DFT results

Within r2SCAN, a neutral Mo-on-Br antisite in Mo3S3Br (space group R-3) (28-atom cell) is found to have a density of states within about 0.4 eV of the Fermi energy of 0.462 states/eV per atom. The (100) surface of In4GeS3 (space group Pmmn) (11.1 Å film) was studied in r2SCAN, where its γ_surf equals 0.30 J/m². A neutral N self-interstitial (N_i) in Sc3In2Al3N8 (space group P2/m, monoclinic) (32-atom supercell, referenced to the pure elements) was studied in HSE06 (remark: doubtful: it includes the strain energy of another functional's geometry), where its E_f equals 3.95 eV. Within r2SCAN, neutral N in an interstitial position (N_i) in NbTi5Si6 (space group Immm, orthorhombic) (supercell size: 24 atoms) is found to have a density of states within about 0.4 eV of the Fermi energy of 0.507 states/eV per atom.